Calculated properties

1. F6 In1 Mo1 Zn1 (P312): GW (G₀W₀@r2SCAN) calculated bandgap energy 4.7 eV
2. Mo2 Rh3 Ru1 Si2 (I4mm), uniaxial [110] strain of -1.6%: LDA density of electronic states g(E) within roughly 0.2 eV on either side of the Fermi level 0.457 states/eV per atom